| crystal | symmetry | case | functional | remark | energy of formation [eV] |
|---|---|---|---|---|---|
| MoWS2Te2 | P3m1 | neutral Te-on-S antisite (next to 3 Mo), 24-atom cell, from the pure elements | PBE+D3(BJ) | - | 1.20 |
| inverse Heusler Mn2CoSi | F-43m | neutral Co vacancy, 32-atom cell, from the pure elements | DFT (PBEsol) | doubtful: it includes the strain energy of another functional's geometry | 1.25 |
| tetragonal ordered Ge2.5Si0.5N4 | I-4 | neutral Va_Ge (site 2 of 2), 28-atom simulation cell, with respect to the elemental phases | r2SCAN meta-GGA | doubtful: it includes the strain energy of another functional's geometry | 8.13 |
| WSeTe | - | neutral Te_Se in a sheet, 36-atom simulation cell, with respect to the elemental phases | PET-OMAD-S (machine-learned potential) | - | 0.70 |
| CrB-type zirconium monosilicide | - | neutral N_i, 24-site supercell, μ_Zr at the Zr-rich limit | DFT (PBE) | - | 0.58 |
| cubic TaV4Cr intermetallic | F-43m | neutral H_i, 24-atom simulation cell, with respect to the elemental phases | TPSS | doubtful: it includes the strain energy of another functional's geometry | -0.43 |
| rock-salt RbH | Fm-3m | neutral Rb vacancy, 32-atom cell, H-rich | DFT (PBE) | doubtful: it includes the strain energy of another functional's geometry | 2.40 |
| trigonal Se | P3221 | neutral Se vacancy, 27-atom cell, from the pure elements | SevenNet-l3i5+D3(BJ) (machine-learned potential) | - | 0.87 |
| rhombohedral ordered Sc0.5In0.5N | R-3m | neutral In_Sc, 28-atom supercell under +1.6% (0001) biaxial strain ({111} of the parent cubic lattice), pure-element chemical potentials | PET-OMat-S (machine-learned potential) | - | 4.54 |
| wurtzite mercuric telluride | - | neutral Va_Te, 36-site supercell, μ_Hg at the Hg-rich limit | DFT (PBEsol) | - | 1.76 |
| tetragonal ordered Zr0.5Ti0.5H | P-4m2 | neutral Va_Zr, 32-atom simulation cell, with respect to the elemental phases | PET-OMAD-S (machine-learned potential) | - | 2.60 |
| orthorhombic Ta3Al5 intermetallic | Pmmm | neutral Va_Al (site 3 of 4), 32-site supercell, μ_Al at the Al-rich limit | DFT (PBEsol) | doubtful: it includes the strain energy of another functional's geometry | 1.69 |